With rev-vdW-DF2, we obtain for Al(CH3)3 adsorbed on Al-terminated RuAl(100) precovered with 1.9 chd per nm² (1.61 nm² cell, chd: 1,3-cyclohexadiene) a shortest bond from adsorbate Al to surface Al of 2.61 Å, a shortest bond from adsorbate Al to surface Ru of 2.67 Å, a shortest bond from adsorbate C to surface Al of 2.27 Å and a longest Al-C bond length within the adsorbate of 2.12 Å.